Simulation summary

formula & functional & base-10 logarithm of the forward reaction rate constant in s⁻¹ at 200 °C & base-10 logarithm of the forward reaction rate constant in s⁻¹ at 300 °C & base-10 logarithm of the forward reaction rate constant in s⁻¹ at 400 °C & lg(k$_{rev}$/s⁻¹) at 300 °C, site-normalised, unit coverages \\
\hline
the reaction CF3C(O)O* → CF2C(O)O* + F* on Rh(100) & harmonic transition-state theory on RPBE//rev-vdW-DF2 & -3.7 & -0.8 & 1.2 & 2.8 \\